Simulation summary

When Ba2ZrNbO6 (space group P4/mmm) (started as P4mm) is calculated with DFT (r2SCAN), the computed VBM–CBM gap is 0.0 eV.
When Co2Ni2GeSi3 (space group Pm) is calculated with optB86b-vdW, the atomic volume is 12 Å^3/atom.
We ran PBE+D3 on cubic Sr3In (space group Fm-3m) and found that its computed VBM–CBM gap is 0.0 eV.
We ran HSE06@PBE on monoclinic In2GeSiO7 (space group Cm) ((100) plane strained biaxially by +1.5%, remaining dimensions unchanged) and found that its computed Eg (direct) is 3.678 eV.
When a sheet of PdNb2S3Se3 (strained +1.2% along both in-plane axes) is calculated with DFT-PBEsol (remark: doubtful), the work function Φ is 5.5 eV.
We ran DFT-PBEsol on tetragonal Ti2NbN3 (space group I4/mmm) (ε_biax = +2.25% in the (001) plane) and found that its D(E) averaged from about 0.2 eV below to about 0.2 eV above EF is 0.449 states/eV per atom, its energy relative to the unstrained structure is 20.89 meV atom⁻¹ and its mean in-plane stress (negative in compression) is 14.53 GPa.
We ran SevenNet-0 (machine-learned potential) on monoclinic BaTiO2S (space group Pm) and found that its lowest optical-branch frequency at the BZ center (negative for an imaginary mode) is 59.17 cm^-1.
We ran DFT-PBEsol on triclinic YSc2AlN4 (space group P1) (P1 ordering, 50% unlike pairs) and found that its computed VBM–CBM gap is 0.3 eV.